Calculated properties

## Na5Sn2 (space group R-3m), r2SCAN-optimized geometry
r2SCAN + spin-orbit coupling results
product of bulk resistivity and electron mean free path for current along a, with constant mean free path: 31.4 ×10⁻¹⁶ Ω m²
product of bulk resistivity and electron mean free path for current along c, with constant mean free path: 50.1 ×10⁻¹⁶ Ω m²
product of bulk resistivity and electron mean free path ρ0λ (constant λ, conductivity averaged over directions): 35.8 ×10⁻¹⁶ Ω m²

## gas-phase reaction Si(NCO)4 + H2O → Si(NCO)3(OH) + HNCO
PBE0-D3(BJ) results
remark: not checked against measurements; the barrier from the reactants' complex may be much higher
Δ‡H (one step, 298 K, from separated reactants): 99.0 kJ mol⁻¹
ΔS‡ (298 K, 1 bar), one step, relative to separated reactants: -157 J/(mol K)

## monoclinic hafnium oxide (space group P21/c), Ag incorporated on the Hf sublattice, total magnetization (μB): 0 for q = -1, 1 for q = -2
HISS results
remark: such values missed their lab check
luminescence band width at 0 K for capture of an electron by the defect with charge -1: 0.56 eV

## amorphous In-Ga-Zn oxide (In:Ga:Zn = 1:4:1), Ga atom (bonded to 4 O; 3.38 Å from the defect) at an O vacancy (charge 0; the missing O was bonded to 1 In and 2 Ga; nearest metals Ga at 1.3 Å, Ga at 1.7 Å, In at 2.5 Å, Ga at 3.1 Å and Ga at 3.4 Å)
DFT (r2SCAN) results
remark: not checked against measurements; a learned potential made the glass; with the core hole its sign may differ
initial-state Ga 1s core-level binding energy shift relative to the Ga average in the defect-free film: -0.03 eV
defect-induced initial-state shift in the Ga 1s binding energy of the same atom: 0.07 eV

## single Pb atom on unsupported graphene with one V_C point defect, at the highest point of the minimum-energy path through the sheet
r2SCAN+rVV10 results
d⊥ from the sheet mid-plane: 0.07 Å
q_Bader(Pb): 1.31 e
Hirshfeld magnetic moment of Pb: 0.00 μB
total spin magnetic moment: 0 μB
d_min(Pb–C): 1.94 Å
sheet deformation energy: 4.26 eV

## the gas-phase reaction BMe3 + NH3 → BMe2(NH2) + CH4
ωB97M-V//PBE0-D3(BJ) results
remark: not checked against measurements; the barrier from the reactants' complex may be much higher
Δ‡H (one step, 298 K, from separated reactants): 95.1 kJ mol⁻¹
activation Gibbs energy ΔG‡ at 298 K and 1 bar for a single step, with separated reactants as the zero of energy: 145 kJ mol⁻¹
activation Gibbs energy ΔG‡ at 500 K and 1 bar for a single step, with separated reactants as the zero of energy: 177 kJ mol⁻¹
activation Gibbs energy ΔG‡ at 700 K and 1 bar for a single step, with separated reactants as the zero of energy: 208 kJ mol⁻¹

## the reaction MoOF* → MoO* + F* on Mo(321)
r2SCAN+rVV10//rev-vdW-DF2 results
remark: the same calculation in rev-vdW-DF2 missed its lab check
activation barrier relative to the adsorbed reactant: 0.44 eV

## an O vacancy near the interface of HfO2/SiO2 on Si(001), 1.6 Å into the amorphous HfO2 from interface 2, the first interface of SiO2 with HfO2, at a site bonded to 3 Hf, Fermi level at the VBM of Si, against O2 molecules
DFT (r2SCAN) results
remark: one site in one model; not checked against measurements
defect formation energy in charge state +1: 4.64 eV
defect formation energy in charge state -1: 7.37 eV